DFT results

1. interstitial N at the coincidence interface of Si-terminated NiSi2(111) with Ti-terminated TiN(111), one solute atom per 0.88 nm², matched at 7:12 surface cells, rotated by 10.9°, TiN strained by -2.8% and -2.8%: r2SCAN meta-GGA (remark: this method missed its lab check; an idealized interface, with no sites tried inside the TiN; the conductor would break within itself first) Rice-Wang change in the work of separation per solute atom (negative if embrittling) (solute on the NiSi2 fracture surface) 1.57 eV, change in the work of separation per area (solute on the NiSi2 fracture surface) 0.29 J/m²
2. Ag impurity at the coincidence-matched Cu(111)/bilayer-graphene heterointerface, one solute atom per 0.66 nm², matched at 12:13 surface cells, rotated by 16.1°, graphene strained by -1.5% and -1.5%: rev-vdW-DF2 (remark: the same calculation in r2SCAN missed its lab check; an idealized interface, with no sites tried inside the graphene) Rice-Wang change in the work of separation per solute atom (negative if embrittling) (solute on the graphene fracture surface) 2.60 eV
3. Ta at the [1-100](11-24) STGB in hcp Ru (tilt axis [1-100], boundary plane (11-24)), one solute atom per 0.65 nm²: GGA-PBEsol (remark: only its sign in r2SCAN was checked against measurements) Rice-Wang change in the work of separation per solute atom (negative if embrittling) (solute at its most stable site on either fracture surface) 0.02 eV
4. interstitial O at the coincidence interface of NiAl(110) with Si-terminated 3C-SiC(111), one solute atom per 1.16 nm², matched at 10:14 surface cells, rotated by 10.9°, SiC strained by 1.4% and -0.6%: RPBE (remark: the same calculation in r2SCAN missed its lab check; an idealized interface, with no sites tried inside the SiC) Rice-Wang change in the work of separation per solute atom (negative if embrittling) (solute on the NiAl fracture surface) 0.47 eV